First-principles data

With HSE06 ΔSCF on r²SCAN+rVV10 geometries, we obtain for a surface Hf atom (bonded to 6 O, and to F of the adsorbate; 1.5 Å below the adsorbate-free surface's top heavy atom; one of 3 alike) beside the adsorbed product of the step O-H* + MoF6 → O-MoF5* + HF on hydroxylated monoclinic HfO2(-111) surface (2.3 terminal OH/nm², 2.3 bridging OH/nm²) (coverage 0.76 per nm²) (remark: its lab check passed, but had no case like this; its calibration, in a metal, may not carry over; the product may have lower forms; less sure for a transition metal in a compound) an EB(Hf 4f7/2) (adsorbate-free surface E_vac = 0, calibrated to one experimental line) of 21.68 eV.